MgVPd4 [P4/mmm]
functional: r2SCAN meta-GGA
shortest V–Pd bond length: 2.68 Å
shortest Mg–Pd bond length: 2.71 Å

Sr-Pd-Pt compound Sr₂PdPt₂ [Immm]
functional: r2SCAN meta-GGA
shortest Pt–Pt distance: 2.69 Å
shortest Pd–Pt bond length: 2.71 Å
shortest Sr–Pt bond length: 3.10 Å